crystal & symmetry & case & functional & remark & result \\
\hline
trigonal AlSiO3 & P-31m & -2% uniaxial strain along [1-100] & GGA-PBEsol & - & orientationally averaged effective hole mass (harmonic average) 0.816 mₑ; energy relative to the unstrained structure 4.332 meV per atom; uniaxial stress (tension positive) -6.484 GPa \\
tetragonal InGa6P7 & I-4m2 & - & GGA-PBEsol & - & orientationally averaged effective hole mass (harmonic average) 0.214 mₑ \\
trigonal ordered Cd0.75Zn0.25Se0.25Te0.75 & P3m1 & - & GGA-PBEsol & - & orientationally averaged effective hole mass (harmonic average) 0.157 mₑ; arithmetic mean of the Voigt and Reuss shear moduli 15.60 GPa; isotropic Young's modulus in the Voigt–Reuss–Hill (VRH) scheme 41.97 GPa; elastic constant C11 66.35 GPa; elastic constant C12 36.12 GPa \\
trigonal SrAlGeH & P3m1 & -1% biaxial strain in the (10-10) plane & GGA-PBEsol & - & orientationally averaged effective hole mass (harmonic average) 0.541 mₑ; energy relative to the unstrained structure 1.338 meV per atom; mean biaxial stress (tension positive) -1.103 GPa \\
rhombohedral AgBC4PN3 & R3m & -1.2% uniaxial strain along [11-20] & GGA-PBEsol & doubtful & orientationally averaged effective hole mass (harmonic average) 2.086 mₑ \\
ScGe2BiTe5 & P3m1 & -3% biaxial strain in the (0001) plane & rev-vdW-DF2 & - & orientationally averaged effective hole mass (harmonic average) 0.200 mₑ; energy relative to the unstrained structure 14.16 meV per atom; mean biaxial stress (tension positive) -2.605 GPa \\
B-tantalum pentoxide & - & +2% biaxial strain in the (100) plane, other dimensions held & GGA-PBEsol & doubtful & orientationally averaged effective hole mass (harmonic average) 4.101 mₑ \\
cubic KPbF3 & Pm-3m & - & TPSS & - & orientationally averaged effective hole mass (harmonic average) 0.351 mₑ; arithmetic mean of the Voigt and Reuss shear moduli 14.77 GPa; isotropic Young's modulus in the Voigt–Reuss–Hill (VRH) scheme 39.61 GPa; elastic constant C11 91.99 GPa; elastic constant C12 16.34 GPa \\
MgMnSe2 & P-4m2 & - & HSE12 & - & orientationally averaged effective hole mass (harmonic average) 0.417 mₑ; maximum spin magnetic moment on a single atom 4.526 Bohr magnetons \\
monoclinic SrTiV2O8 & C2/m & - & AK13 & - & orientationally averaged effective hole mass (harmonic average) 2.682 mₑ \\
trigonal ordered Mg0.5Zn0.5Se & P3m1 & +3% uniaxial strain along [0001] & vdW-DF-C09 & - & orientationally averaged effective hole mass (harmonic average) 0.386 mₑ \\
triclinic IBr3 & P-1 & at 4 GPa & r2SCAN+D3(BJ) & - & orientationally averaged effective hole mass (harmonic average) 1.679 mₑ \\